ordered WS1.5Te0.5, substitutional vanadium on the W site (next to 5 S and 1 Te) in a sheet, 1 in 12
functional: MACE-MPA-0 (machine-learned potential)
energy of substitution: -0.50 eV

SrGaBi (Pnma), (010) surface, 9.7 Å film
functional: HISS+SOC
theoretical minimum vertical band gap: 0.293 eV

barium cadmium bismuth fluoride BaCdBiF, (100) thin film, about 9 Å thick (on the ordered crystal's own axes), with As for the outermost Bi
functional: hybrid DFT (HSE06)
theoretical minimum vertical band gap: 1.030 eV

sodium iridium sulfide NaIrS2 (P-3m1), (11-20) surface, 9.1 Å film
functional: LAK
electron affinity: 4.11 eV

ZrRh5P (P4/mmm), neutral H interstitial, 28-atom cell
functional: HSE12s
density of states N(E) averaged over approximately E_F ± 0.4 eV: 0.486 states/eV per atom

Zn2SiO4 (I-42d), Pt substituting for Si, 1 in 4
functional: DFT (PBEsol)
net μ_spin per cell: 1.999 μB
maximum spin magnetic moment on a single atom: 0.890 μB

Ba2AuS2Cl (C2/m)
functional: DFT (PBEsol)
average nearest-neighbor distance ⟨d_NN⟩: 2.729 Å

RhGaO4 (I41md), (100) surface, 9.5 Å film
functional: SevenNet-l3i5 (machine-learned potential)
surface energy σ: 0.77 J/m²

wurtzite beryllium oxide, substitutional Ru on the Be site (Ru_{Be}), 12.5% Ru
functional: DD-r2SCANH
remark: doubtful
theoretical widest gap in the density of states around E_F: 5.520 eV
observed: undoped BeO (P63mc): band gap = 10.6 eV

ordered In0.25Ga0.75P0.5As0.5 (P3m1), neutral Ga on the In site (Ga_{In}), 32-atom cell
functional: B3PW91
theoretical widest gap in the density of states around E_F: 1.740 eV
theoretical HOMO-LUMO energy gap ΔE_HL: 1.740 eV

Pt-Pd compound Pt7Pd2 (P-31m)
functional: DFT (r2SCAN)
unit-cell parameter a: 4.810 Å
lattice parameter c: 6.818 Å
mass density: 19.19 g/cm³
average nearest-neighbor distance ⟨d_NN⟩: 2.770 Å
shortest interatomic contact: 2.770 Å

Ag-Cu compound Ag4Cu (C2/m)
functional: DFT (r2SCAN)
formation energy from the elements: 0.04 eV per atom

yttrium palladium antimonide YPd2Sb (P63/mmc)
functional: DFT (PBEsol)
single-crystal elastic constant C33: 155.8 GPa
single-crystal elastic constant C44: 39.41 GPa
ν (Hill average): 0.347
polycrystalline longitudinal sound velocity: 4.436 km/s
speed of sound (shear waves, polycrystal): 2.149 km/s
Debye temperature from elastic constants: 266.5 K

CuGePSe (R3m), neutral vacancy on the Ge sublattice (V_{Ge}), 28-atom cell, from the pure elements
functional: N12
remark: doubtful: it includes the strain energy of another functional's geometry
defect formation enthalpy ΔH_f: 2.16 eV

Cr-Mn-Al compound CrMnAl2, (110) thin film, about 10 Å thick, with In for the outermost Al
functional: WC
remark: doubtful
electron work function: 3.78 eV

ordered Sn0.5Ge0.5Sb2Te4 (Pm)
functional: hybrid DFT (HSE06)
theoretical HOMO-LUMO energy gap ΔE_HL: 0.192 eV
theoretical widest gap in the density of states around E_F: 0.200 eV

ordered K0.5Rb2.5AuBr2 (C2/m)
functional: hybrid DFT (HSE06)
formation energy from the elements: -1.35 eV per atom

Hg7Se2Te5 (P1), substitutional Sb on the Hg site (Sb_{Hg}) (site 5 of 7), 1 in 14
functional: DFT (LDA)
remark: doubtful: it includes the strain energy of another functional's geometry
energy of substitution: 1.40 eV

InGa7PSb7 (Cm), neutral Sb interstitial, 32-atom cell, from the pure elements
functional: r2SCAN+D3(BJ)
remark: doubtful: it includes the strain energy of another functional's geometry
defect formation enthalpy ΔH_f: 3.09 eV

Sc-Zr compound ScZr8, (001) thin film, about 9 Å thick, with Hf for the outermost Sc
functional: hybrid DFT (HSE06)
remark: doubtful: this k-mesh is coarse for a metal
electron work function: 3.83 eV

(010)-oriented Cs2Pb2STe2 surface (C2/m), 10.5 Å film
functional: DFT (r2SCAN)
ionisation energy: 3.71 eV

In3Se4 (C2/m)
functional: hybrid DFT (HSE06)
density of states N(E) averaged over approximately E_F ± 0.2 eV: 0.142 states/eV per atom

Na6LaLuAs4 (C2/m)
functional: DFT (PBEsol)
mass density: 4.612 g/cm³
average nearest-neighbor distance ⟨d_NN⟩: 2.859 Å
unit-cell parameter a: 16.55 Å
length of lattice vector b: 4.650 Å
lattice parameter c: 8.040 Å
conventional unit-cell parameter β: 119.0 degrees

Zr6CO2, (10-10) thin film, about 15 Å thick (on the ordered crystal's own axes), with Se for the outermost O
functional: DFT (PBEsol)
average nearest-neighbor distance ⟨d_NN⟩: 2.266 Å
thickness d from the bottommost to the topmost atom: 14.68 Å
shortest interatomic distance between a substituted site and the remainder of the film: 2.570 Å

PbSnSSe (P21/m)
functional: DFT (LDA)
remark: doubtful: it includes the strain energy of another functional's geometry
formation energy from the elements: -0.46 eV per atom

(11-20)-oriented ordered Mg0.5Zn0.5S surface (P3m1), 3.9 Å film
functional: DFT (r2SCAN)
ionisation energy: 6.76 eV

ordered Hg0.5Zn0.5Se0.75Te0.25 (P-4m2), neutral Se on the Te site (Se_{Te}), 32-atom cell, from the pure elements
functional: DFT (LDA)
remark: doubtful: it includes the strain energy of another functional's geometry
defect formation enthalpy ΔH_f: -0.09 eV

Zr-Au compound Zr8Au (I4/mmm), (001) surface, 4.2 Å film
functional: DFT (PBEsol)
remark: doubtful
density of states N(E) averaged over approximately E_F ± 0.2 eV: 0.974 states/eV per atom

niobium tungsten carbide Nb4W2C5 (C2), substitutional P on the C site (P_{C}) (site 4 of 5), 1 in 15
functional: hybrid DFT (HSE06)
remark: doubtful: it includes the strain energy of another functional's geometry
energy of substitution: 1.83 eV

W-Ta-Mo compound W5Ta2Mo2 (Immm)
functional: MACE-MPA-0 (machine-learned potential)
G_VRH: 132.2 GPa
VRH-averaged elastic modulus E: 350.8 GPa
frequency of the highest optical mode at Γ in the computed cell: 239.0 cm⁻¹
enthalpy of mixing ΔH_mix from the I4/mmm end members W5Mo4 and W5Ta4: -65.85 meV/atom
ν (Hill average): 0.327
polycrystalline longitudinal sound velocity: 5.568 km/s

Gd4PdGa12 (Im-3m), Sn substituting for Ga (9-fold site), 1 in 24
functional: DFT (r2SCAN)
remark: doubtful
spin polarization near E_F: -6.46 %
net μ_spin per cell: 56.13 μB

Li2SiO3 (lithium metasilicate) (Cmc21), (110) surface, 14.0 Å film
functional: PBE0@PBE
ionisation energy: 7.45 eV